Computed values

formula	space group	theory	result
orthorhombic TiNpS3	Pnma	r2SCAN	ρ × λ (worst axis) 320 ×10⁻¹⁶ Ω m²
tetragonal AlScGe2	I4/mmm	r2SCAN	ρ × λ (worst axis) 21.0 ×10⁻¹⁶ Ω m²
hexagonal PdMnAs	P-62m	r2SCAN	ρ × λ (worst axis) 29.7 ×10⁻¹⁶ Ω m²; spin polarization P of the electric current 76 %
rhombohedral Al2ZnAg	R-3m	r2SCAN	ρ × λ (worst axis) 16.9 ×10⁻¹⁶ Ω m²
tetragonal In4Ag3MgLa2	P-4m2	r2SCAN	ρ × λ (worst axis) 22.9 ×10⁻¹⁶ Ω m²
monoclinic Cu2Mg2SbAs	Pm	r2SCAN	ρ × λ (worst axis) 143 ×10⁻¹⁶ Ω m²
monoclinic Ni3CaP2	C2/m	r2SCAN	ρ × λ (worst axis) 22.6 ×10⁻¹⁶ Ω m²
FePd8Al2	C2/m	r2SCAN	ρ × λ (worst axis) 15.8 ×10⁻¹⁶ Ω m²; spin polarization P of the electric current 48 %
hexagonal AlZnTi	P-6m2	r2SCAN	ρ × λ (worst axis) 41.9 ×10⁻¹⁶ Ω m²
monoclinic Cu4Pd3Hf2	C2/m	r2SCAN	ρ × λ (worst axis) 24.2 ×10⁻¹⁶ Ω m²
rhombohedral Al2ZnBa	R-3m	r2SCAN	ρ × λ (worst axis) 21.6 ×10⁻¹⁶ Ω m²
InTe3	Cmcm	r²SCAN+rVV10	ρ × λ (worst axis) 85.0 ×10⁻¹⁶ Ω m²
monoclinic RhTe2S6	C2/m	r²SCAN+rVV10	ρ × λ (worst axis) 310 ×10⁻¹⁶ Ω m²
tetragonal Co8La3CaP8	P4/mmm	r2SCAN	ρ × λ (worst axis) 26.0 ×10⁻¹⁶ Ω m²; spin polarization P of the electric current 1 %
tetragonal Pt8Ru	I4/mmm	r2SCAN	ρ × λ (worst axis) 7.96 ×10⁻¹⁶ Ω m²; spin polarization P of the electric current 31 %
monoclinic Zn3AuBa3	C2/m	r2SCAN	ρ × λ (worst axis) 49.6 ×10⁻¹⁶ Ω m²
monoclinic Sc6SiTe3S2	C2/m	r2SCAN	ρ × λ (worst axis) 55.3 ×10⁻¹⁶ Ω m²
Sr3Zn2In3	Cmcm	r2SCAN	ρ × λ (worst axis) 36.5 ×10⁻¹⁶ Ω m²
tetragonal In3PdSc12	P4/mmm	r2SCAN	ρ × λ (worst axis) 32.6 ×10⁻¹⁶ Ω m²; spin polarization P of the electric current 1 %
monoclinic Sc4PTeSe2	P2/m	r2SCAN	ρ × λ (worst axis) 34.7 ×10⁻¹⁶ Ω m²
orthorhombic FeCoS3	Cmc21	r2SCAN	ρ × λ (worst axis) 530 ×10⁻¹⁶ Ω m²
TiOs3Be8	P3m1	r2SCAN	ρ × λ (worst axis) 22.2 ×10⁻¹⁶ Ω m²
orthorhombic Pd2Mg5Ca	Immm	r2SCAN	ρ × λ (worst axis) 13.3 ×10⁻¹⁶ Ω m²
hexagonal Bi2CoZr6	P-62m	r2SCAN	ρ × λ (worst axis) 54.9 ×10⁻¹⁶ Ω m²